DFT results

With r2SCAN+rVV10, we obtain for the band of the Si-N stretch of NH2 bonded to Si (3 modes per cell) on β-Si3N4(10-10) with 4.5 NH2 and 4.5 NH per nm² (1.3 nm² cell) (remark: not checked against measurements) a surface-normal component of the infrared intensity per cell of 220 km/mol.
Calculations on S on C's site next to vanadium (V, which isn't a vacancy) on Si's site in 4H-SiC (P63mc) (4H polytype, charge +1, spin 1, on the quasi-cubic site of C and the quasi-cubic site of Si, about C3v symmetry, nucleus: C with 3 Si at 1.84 to 1.85 Å and 1 V at 1.98 Å, 1.98 Å from the atom with the most spin, mean of 3 alike) with HSE06 yield an A(¹³C) principal value (smallest in magnitude) of -7.58 MHz, an intermediate-magnitude principal value of the ¹³C hyperfine tensor of -11.6 MHz, a largest-magnitude principal value of the ¹³C hyperfine tensor of -12.9 MHz and a core spin-polarisation contribution to the ¹³C Fermi contact term of 1.27 MHz.
Calculations on a nitrogen interstitial defect (N_{i}) in α-alumina (R-3c) (q = -3) with HSE06 (partly with r2SCAN force constants) + T-matrix (remark: not checked against measurements; the defect's scattering is probably a little low; a charged defect's resonance can depend on the cell's size) yield a minimum resonant phonon-scattering frequency, sharp or broad, from the phase shifts δ(ω) of 5.3 THz.
Calculations on an O vacancy with added H near the interface of amorphous Al2O3 on ZnO(11-20) (0.5 Å into the amorphous Al2O3 from interface 1) with r²SCAN (remark: one site in one model; shallow levels aren't counted; the passivant doesn't stay bonded at the defect; its depth differs with its charge) yield a charge state stable throughout the band gap of ZnO of 3 e.